Simulation summary

compound; space group; system; method; remark; result
densified amorphous SiO2; -; reaction Si-O + NH3 → Si-NH2 + H-O of one molecule with one Si-O bond, mean over 3 typical bonds; PBE0-D3(BJ) on r²SCAN+rVV10 geometries; "the same calculation in r2SCAN+rVV10 missed its lab check on reaction energies; the glass is a bond-switching model; at some sites the attacked bond doesn't fully break"; reaction energy (from the free gas and the empty glass, negative if favourable) 1.37 eV
hydroxylated anatase TiO2(001) at a terminal OH coverage of 4.7 nm⁻²; -; C atom (bonded to 2 C and N) of intact adsorbed aniline, surface coverage 0.78 nm⁻²; HSE06 ΔSCF on r²SCAN+rVV10 geometries; the real surface's full reconstruction is left out; core-level C 1s binding energy (from the vacuum level of the adsorbate-free surface, calibrated to one measured line) 291.39 eV
H interstitial near the HfO2–Si(001) interface; -; HfO2 on the lower Si(001) face, interface 2, 7.9 Å into the Si, bonded to 2 Si for q = +1, to 1 Si for q = -1; HSE06; one site in one model; length of the H atom's shortest bond, to Si (charge state +1) 1.590 Å
rupture of the Si-B bond between SiH2(OH) and BH3 in the monoanionic boron-doped silicon cluster by the NH2O⁻ anion in water; -; 3 additional explicit water molecules, 1 M etchant, direct pathway without adduct formation; PBE0-D3(BJ)/SMD//B3LYP-D4; "this method missed its lab check; continuum solvation is poor at so high a charge"; "Gibbs energy barrier at 25 °C (largest rise from the reactants or any minimum reached first) 116.9 kJ/mol; log10 of the Eyring rate per bond in s⁻¹ (25 °C, 1 mol/L of etchant) -7.7"
CH3CH2OH* → CH2CH2OH* + H* on Mo(110) precovered with 2.7 CH2CHCH2/nm²; -; surface cell area 1.12 nm²; RPBE//rev-vdW-DF2; any barrier to entering the layer is left out; energy of the transition state relative to the gas-phase reactant 1.18 eV
2H-MoSe2 (P63/mmc) substitutionally doped with osmium to 6.7×10²⁰ cm⁻³ (4.17% of the molybdenum sites); -; bulk layered, fixed cell of the undoped crystal (r2SCAN+rVV10), periodic neutral dopants, C2v site, SOC excluded; r²SCAN on r²SCAN+rVV10 geometries; "not checked against measurements; another form is close in energy, and other methods may prefer it; other states lie between the host-like edges"; computed change in the band gap on doping (between the host-like band edges) 0.006 eV
wurtzite AlN; P63mc; Ca on Al's site next to S on N's site, charge +1, spin 1/2, about Cs symmetry, nucleus: Al with 4 N at 1.87 to 1.90 Å, 4.51 Å from the atom with the most spin, mean of 2 alike; HSE06; -; "quadrupole coupling eQVzz/h of ²⁷Al -3.07 MHz; field-gradient asymmetry η 0.54; net spin on the atom (in its Voronoi cell) 0.005 electrons; net p spin on the atom (in its PAW sphere) 0.004 electrons; net d spin on the atom (in its PAW sphere) 0.002 electrons"
Si–N bond cleavage by aqueous HF2⁻ in the silicon nitride cluster model SiF3-N(SiH3)2; -; extra explicit waters: 2, etchant: 1 M, mechanism: associative; r²SCAN-D4/SMD//B3LYP-D4; this method missed its lab check; "Gibbs energy of the reactant complex relative to the separated reactants (25 °C) 19.2 kJ/mol; Gibbs energy of the first transition state relative to the separated reactants (Si-F forms and H transfer, 25 °C) 20.9 kJ/mol; Gibbs energy of the first intermediate relative to the separated reactants (adduct, 25 °C) -21.5 kJ/mol; Gibbs energy of the second transition state relative to the separated reactants (Si-F forms and H transfer, 25 °C) -3.0 kJ/mol; Gibbs energy of the second intermediate relative to the separated reactants (adduct, 25 °C) -8.4 kJ/mol; Gibbs energy of the third transition state relative to the separated reactants (2 H transfers, 25 °C) 11.6 kJ/mol"
gas-phase dissociative ionization e⁻ + LaCl3(SMe2) → LaCl3 + Me2S⁺ + 2 e⁻; -; -; CCSD(T)//ωB97X-D3(BJ); not checked against measurements; thermochemical threshold energy at 0 K 9.73 eV
GaN(10-10), with one NH2 on each top Ga and one H on each top N; -; reaction NH2* + H2S → SH* + NH3 (surface group's replacement), 0.99 nm² cell; ωB97M-V//r²SCAN+rVV10; "not checked against measurements; a higher saddle may lie on the way; the saddle covers only a later part of the step; the saddle covers only part of the step"; reverse barrier (from the adsorbed products) 1.26 eV
gaseous Br2; -; name: bromine; binary-encounter-Bethe (BEB) theory on Hartree-Fock orbitals with an ωB97M-V threshold; this method missed its lab check; peak total electron-impact ionization cross section 8.06 Å²
α-Al2O3; -; Ge atom occupying an Al lattice site complexed with an O monovacancy, spin magnetic moments of 0 and 1 μB in charge states -1 and -2, respectively; HSE06; such energies were too low in their lab check; "vertical photoionization energy (electron release from charge -2) 3.08 eV; vertical emission energy if radiative (hole capture at charge -2) 5.03 eV"
monoclinic HfO2; -; W atom occupying a Hf lattice site complexed with an O monovacancy, charge -2, spin 1, on the O site with 3 Hf at a mean 2.08 Å, about C1 symmetry, nucleus: O with 3 Hf at 2.08 to 2.22 Å and 1 W at 2.18 Å, 2.18 Å from the atom with the most spin; PBEsol on HSE06 geometries; the ground state is unsure; "isotropic ¹⁷O hyperfine coupling a 0.56 MHz; axial ¹⁷O hyperfine coupling b (A∥ = a + 2b) -3.13 MHz; quadrupole coupling eQVzz/h of ¹⁷O -1.97 MHz; net spin on the atom (in its Voronoi cell) 0.076 electrons"
clean Rh(111); -; "C atom (bonded to 3 H and N; one of 6 alike) of intact adsorbed HfCp(NMe2)3, surface coverage 1.01 nm⁻²"; r²SCAN on r²SCAN+rVV10 geometries; partly dissociated, with a bond stretched by over 18%; range of the initial-state C 1s shifts over the like atoms (highest less lowest) 0.37 eV
clean Ru(0001); -; band of the wag of CH2 bonded to C and three Ru (one mode per cell) at the reacting site after the step ZnEt2 → ZnEt* + Et*, cell area 1.0 nm²; r²SCAN+rVV10; the product may have lower forms; share of the named motion in the band 71 %
bixbyite In2O3; Ia-3; Ag on In's site, charge +1, spin 1/2, on the In site with 6 O at a mean 2.18 Å, about Ci symmetry, nucleus: In with 6 O at 2.12 to 2.26 Å, 3.37 Å from the atom with the most spin, mean of 2 alike; PBEsol on HSE06 geometries; the sign means little, as η is near 1; quadrupole coupling eQVzz/h of ¹¹⁵In 87.5 MHz
m-ZrO2; -; Al atom occupying a Zr lattice site complexed with a C atom occupying an O lattice site, charge +2, spin 1/2, on the O site with 3 Zr at a mean 2.09 Å, about C1 symmetry, nucleus: Zr with 7 O at 2.08 to 2.30 Å, 3.21 Å from the atom with the most spin; PBEsol on HSE06 geometries; the isotropic part lacks core polarization; axial ⁹¹Zr hyperfine coupling b (A∥ = a + 2b) -2.73 MHz
homogeneous gas-phase protolytic reaction between Nb(CH3O)5 and N2H4 producing Nb(NH2NH)(CH3O)4 and CH3OH; -; -; transition-state theory with Eckart tunneling on ωB97M-V//ωB97X-D3(BJ); this method missed its lab check on rates; "log10 of the rate constant in cm³ molecule⁻¹ s⁻¹ (100 °C, high-pressure limit) -17.5; log10 of the rate constant in cm³ molecule⁻¹ s⁻¹ (200 °C, high-pressure limit) -17.0; log10 of the rate constant in cm³ molecule⁻¹ s⁻¹ (300 °C, high-pressure limit) -16.6; log10 of the rate constant in cm³ molecule⁻¹ s⁻¹ (400 °C, high-pressure limit) -16.3"
the gas-phase oxidative addition Ru(CH3)Cp(CO) + H2O → RuH(CH3)Cp(OH)(CO); -; -; transition-state theory with Eckart tunneling on PW6B95-D3(BJ)//ωB97X-D3(BJ); "the same calculation in ωB97M-V missed its lab check on rates; may be far slower at low pressure"; "log10 of the rate constant in cm³ molecule⁻¹ s⁻¹ (100 °C, high-pressure limit) -21.1; log10 of the rate constant in cm³ molecule⁻¹ s⁻¹ (200 °C, high-pressure limit) -19.6; log10 of the rate constant in cm³ molecule⁻¹ s⁻¹ (300 °C, high-pressure limit) -18.6; log10 of the rate constant in cm³ molecule⁻¹ s⁻¹ (400 °C, high-pressure limit) -17.9"
diffusion of H_i along the (111) twin interface in NiSi (MnP type); -; -; PBEsol; not checked against measurements; "migration barrier (along [1-10]) 0.90 eV; migration barrier (in the plane, perpendicular to [1-10]) 0.90 eV; migration barrier in the easiest direction minus the bulk's 0.57 eV; migration barrier in the easiest direction minus the bulk's, plus the segregation energy -0.21 eV"
surface step SiH4* + F* → SiH3* + HF* on Si-terminated tetragonal WSi2(112) with 16.9 F per nm² already adsorbed; -; surface cell area 1.24 nm²; harmonic transition-state theory on RPBE//rev-vdW-DF2; "the surface itself rearranges; the layer rearranges into a lower form than its reference; the layer has a lower arrangement that the search missed; the layer rearranges into a higher form than its reference, and a lower one may exist; may include a further rebuilding of the surface"; "log10 of the forward rate constant in s⁻¹ (200 °C, per site at unit coverages) -21.4; log10 of the forward rate constant in s⁻¹ (300 °C, per site at unit coverages) -15.7; log10 of the forward rate constant in s⁻¹ (400 °C, per site at unit coverages) -11.8"
GaP; F-43m; recoiling Ga atom, 4-fold coordinated by P, 144 atoms in the cell, 0 K, knock-on direction ≈3° from [100] and 53° from an outward bond vector, P atom 4.2 Å ahead and 1.8 Å off that line; r²SCAN molecular dynamics; -; "farthest excursion of the struck atom (after a recoil of 18.8 eV) 5.46 Å; farthest excursion of the struck atom (after a recoil of 20.6 eV) 5.59 Å"
a regular Hf-O bond near the interface of orthorhombic Hf0.5Zr0.5O2(100) on amorphous SiO2; -; 0.2 Å into the orthorhombic Hf0.5Zr0.5O2 from interface 1, total charge 0, reaction: among the atoms of Hf-O + HF, a step that breaks Zr-O, Hf-O, Hf-O, Hf-O, Si-O and F-H and forms Zr-O, Hf-O, Hf-O, Si-F and O-H; r²SCAN+rVV10 + transition-state theory with a kT/h prefactor; "one path at one site in one model; a more direct path may be much lower; an end point may not be fully relaxed; not checked against measurements"; "log10 of the zero-point-corrected forward rate per second (at 125 °C) -5.0; log10 of the zero-point-corrected forward rate per second (at 400 °C) 2.5"
hydrogen-passivated Si(100)-2×1 surface with a single H on every dimer atom; -; "C atom (in C6H18N3Zr; bonded to 3 H and N; one of 6 alike) of the adsorbed product of the step Si-H* + Zr(NMe2)4 → Si-Zr(NMe2)3* + HNMe2, surface coverage 0.85 nm⁻²"; HSE06 ΔSCF on r²SCAN+rVV10 geometries; "not checked against measurements; the product may have lower forms"; core-level C 1s binding-energy shift (relative to C bonded to 3 H and N in gaseous Zr(NMe2)4, a mean over 8 such atoms) 0.05 eV
hydroxylated β-Ga2O3(010) surface with 5.8 terminal and 5.8 bridging OH groups per nm²; -; "C atom (in C2H6GaO; bonded to 3 H and Ga) of the adsorbed product of the step O-GaMe2* + N2O → O-GaMe(OMe)* + N2 (earlier: GaMe3 binds at O-H and loses Me as CH4), surface coverage 0.73 nm⁻²"; r²SCAN+rVV10; the product may have lower forms; "bond length C-H 1.09 Å; bond length C-Ga 1.94 Å; height above the adsorbate-free surface's top heavy atom 1.5 Å"
polar orthorhombic (Pca21) ZrO2 with Ca on 6.25% of the cation sites and Mo on 6.25% of the cation sites; -; fully relaxed Zr28Ca2Mo2O64 supercell, one special quasi-random structure; PBEsol; not checked against measurements; mean optical permittivity 5.69
beta-SiC; -; Ni atom occupying a Si lattice site, 3C polytype, charge +1, spin 1/2, about C3v symmetry, nucleus: Ni with 4 C at 1.92 to 1.93 Å, part of the defect and with the most spin; r²SCAN on HSE06 geometries; -; net spin on the atom (in its Voronoi cell) 0.494 electrons
gas-phase abstraction Ni(dmap)_2 + CH3 → Ni(CH3N(CH3)CH2C(CH3)O)(dmap) + CH4, dmap = 1-dimethylamino-2-propoxide; -; dmap: 1-dimethylamino-2-propoxide; transition-state theory with Eckart tunneling on PBE0-D3(BJ)//ωB97X-D3(BJ); not checked against measurements; "log10 of the rate constant in cm³ molecule⁻¹ s⁻¹ (100 °C, high-pressure limit) -13.6; log10 of the rate constant in cm³ molecule⁻¹ s⁻¹ (200 °C, high-pressure limit) -13.4; log10 of the rate constant in cm³ molecule⁻¹ s⁻¹ (300 °C, high-pressure limit) -13.2; log10 of the rate constant in cm³ molecule⁻¹ s⁻¹ (400 °C, high-pressure limit) -13.1"
Si–N bond cleavage in Si(CH3)2(NH2)-NHSiH3 (a cluster model of SiCN) by H2PO4⁻ in aqueous solution; -; extra explicit waters: 3, etchant: 1 M, mechanism: associative; LC-ωPBE-D3(BJ)/SMD//B3LYP-D4; this method missed its lab check; "Gibbs energy of the reactant complex relative to the separated reactants (25 °C) 0.1 kJ/mol; Gibbs energy of the first transition state relative to the separated reactants (Si-O forms, 25 °C) 38.9 kJ/mol; Gibbs energy of the first intermediate relative to the separated reactants (adduct, 25 °C) -6.7 kJ/mol; Gibbs energy of the second transition state relative to the separated reactants (H transfer, 25 °C) 12.8 kJ/mol; Gibbs energy of the second intermediate relative to the separated reactants (adduct, 25 °C) -10.5 kJ/mol; Gibbs energy of the third transition state relative to the separated reactants (Si-N breaks, 25 °C) -0.3 kJ/mol"
a 6-layer stack of BN in Ab Ca Ab Bc Ca Ab stacking; -; sites lettered from the bottom, anions in capitals; optB86b-vdW; not checked against measurements; "valence band maximum relative to the vacuum above -5.477 eV; conduction band minimum relative to the vacuum above -1.554 eV"
bare Al(111); -; "F atom (bonded to C; one of 6 alike) of intact adsorbed hexafluoroacetylacetone (enol), coverage 0.91 per nm²"; PBEsol ΔSCF on r²SCAN+rVV10 geometries; "its lab check passed, but had no case like this; the hole is probably overscreened in this small cell"; core-level F 1s binding energy (from the Fermi level, calibrated to one measured line) 688.31 eV
Cu; Fm-3m; Zn-H pair (Zn on Cu's site and interstitial H), cell with 108 lattice sites, defect–defect distance 3.99 Å, 1 bridging host atom, H 6-fold coordinated to Cu; r2SCAN; -; "change in the relaxation volume on pairing -0.1 Å³; largest displacement of a host atom 0.04 Å; Bader charge of Zn 0.28 e; shortest Zn-Cu distance 2.52 Å; displacement of Zn off the lattice site 0.01 Å; Bader charge of H -0.28 e"